Al2Mo3Ti3C4 (space group P3m1, no. 156), Fe replacing Mo (site 3 of 3), substitution level 1/12 / GGA-PBE / density of states within about 0.4 eV of the Fermi level 0.443 states/eV per atom / spin polarisation near the Fermi level -4.39 % / net spin moment of the cell 1.679 μB / largest spin moment on one atom 1.426 μB
cubic Laves phase W2Hf, neutral O interstitial, Hf-rich case, periodic cell with 24 atoms / GGA-PBEsol / defect formation energy -2.21 eV
TaVC2(110) (space group P4/mmm, no. 123), thickness t = 4.4 Å / GGA-PBEsol / work function 3.70 eV
BiScSb2Te6 (space group Cm, no. 8) / DFT-LDA / calculated smallest direct gap 0.538 eV
YCN(010) (space group C2/m, no. 12), thickness t = 3.7 Å / GGA-PBEsol / surface energy 0.85 J/m²
SnTi3S8 (space group P-3m1, no. 164), neutral Sn antisite on the S site (next to 3 Ti), 36-site supercell, all Δμ = 0 relative to the elemental phases / PET-OMAD-S (machine-learned potential) (remark: doubtful: it includes the strain energy of another functional's geometry) / defect formation energy 0.50 eV
NiCo3Si8 (space group I4/mmm, no. 139) / GGA-PBEsol / density of states within about 0.4 eV of the Fermi level 0.259 states/eV per atom
ordered Hf0.5Ti0.5WO4 (space group P1, no. 1) / SCAN (remark: doubtful: it includes the strain energy of another functional's geometry) / energy of mixing from HfWO4 and TiWO4 in the Pc structure 3.129 meV/atom
TlBiTe2 (thallium bismuth telluride) (space group R-3m, no. 166), (11-20) surface, thickness t = 11.2 Å / GGA-PBE (remark: doubtful) / work function 4.19 eV
hexagonal diamond silicon(10-10), 16.7 Å layer with hydrogen surface passivation / PBE0@PBE (remark: doubtful: differences from other cells or methods may come from unequal k-meshes, smearings or other settings) / ionization potential 5.16 eV
Cu (copper), film with its surfaces parallel to the (110) planes, ≈10-Å-thick layer / GGA-PBE / work function 4.46 eV
Si3Ge2Sn(100) (space group Imm2, no. 44), 8.0 Å layer with hydrogen surface passivation / DFT-LDA / electron affinity 3.61 eV
ordered NiGe0.5Si0.5 (space group Pmc2_1, no. 26) / MACE-MPA-0 (machine-learned potential) / volume 12.9 Å³ per atom
rock-salt cesium hydride (space group Fm-3m, no. 225) / r2SCAN+D3(BJ) / calculated band gap 2.63 eV [measured: band gap 4.4 eV (at zero pressure)]
NiMn2O3(10-10) (space group P-3m1, no. 164), thickness t = 8.0 Å / GGA-PBE (remark: doubtful: it includes the strain energy of another functional's geometry) / surface energy 0.52 J/m²
AlRe3 (space group Cmcm, no. 63), Ga replacing Al, substitution level 1/6 / WC (remark: doubtful: it includes the strain energy of another functional's geometry) / substitution energy 0.27 eV